Calculated properties

Co8Ni3 [C2/m]; DFT-r2SCAN; ΔEf: 0.00 eV/atom
Sc2ZrTaN5 [P-1]; DFT-r2SCAN; ΔEf: -1.80 eV/atom
AlReO4 [C2/m]; DFT-HSE06; ΔEf: -2.19 eV/atom
Li6Cu5AuAs2OCl2 [P4/mmm], no spin; DFT-r2SCAN; ΔEf: -0.97 eV/atom